At the revTPSS level, KCu₃S₂ in P-3m1, No. 164 (remark: doubtful: it includes the strain energy of another functional's geometry) shows an E_form of -0.4 eV/atom.
According to GGA-PBEsol, TiRuIrAl in F-43m has a G_VRH of 142.5 GPa, a modulus of elasticity (Hill average) of 358.6 GPa, an elastic modulus C11 of 443.1 GPa, an elastic modulus C12 of 149.4 GPa, an elastic modulus C44 of 139.7 GPa and a ν (Hill average) of 0.258.